the gas-phase dissociation V(NtBu)Br3⁺ → V(NtBu)Br2 + Br⁺ by ωB97M-V//ωB97X-D3(BJ) (remark: not checked against measurements; far from the other functionals; the double hybrid and the other functionals disagree) -> dissociation energy at 0 K 4.75 eV